First-principles data

[r2SCAN meta-GGA] ordered AlSe₀.₅S₀.₅, two-dimensional crystal, -1.5% biaxial strain in its plane: E_vac − E_CBM = 4.02 eV
[r2SCAN meta-GGA] Mg4Ta2S9 (P-3c1) (remark: doubtful: it includes the strain energy of another functional's geometry): E_f = -1.33 eV/atom
[DFT (PBE)] orthorhombic Ag₂GaAlS₄ (Fmm2): volume = 21.9 Å³/atom
[DFT (PBEsol)] hexagonal Mg₂Ni, +1% biaxial strain in the (11-20) plane, other dimensions held: mean nearest-neighbor separation = 2.630 Å, shortest bond length from Ni to its first coordination sphere = 2.570 Å, longest Ni bond length in the first coordination shell = 2.675 Å
[WC] monoclinic In₂Al₂P₃Sb (Pm) (remark: doubtful: it includes the strain energy of another functional's geometry): E_f = -0.25 eV/atom
[r2SCAN meta-GGA] trigonal In₃As₂Sb (P3m1): E_f = -0.32 eV/atom
[PET-MAD-S 1.6 (machine-learned potential)] antiperovskite Ca₃SnO (Pm3̄m): lowest zone-center optical phonon frequency (negative if imaginary) = 122.7 cm-1
[SevenNet-0 (machine-learned potential)] orthorhombic SbNbTe₄ (Cmmm) (remark: doubtful: it relaxed to a cell whose proportions differ from the given one's by over 8%; without LO-TO splitting): ω_max(Γ) = 145 cm-1
[PBE+D3(BJ)] orthorhombic Ti₂N₂ClBr (Pmm2), +1.5% biaxial strain in the (001) plane, other dimensions held: lowest zone-center optical phonon frequency (negative if imaginary) = 77.17 cm-1
[DFT (PBE)] tetragonal ordered W₀.₇₅Mo₀.₂₅O₃ (P4), -1% biaxial strain in the (001) plane: theoretical energy band gap = 0.73 eV
[DFT-LDA] PbS, two-dimensional crystal: average in-plane Young's modulus Y2D = 59.31 N/m
[DFT (PBE)] Ga₃TeS₂, two-dimensional crystal: ionization energy = 5.67 eV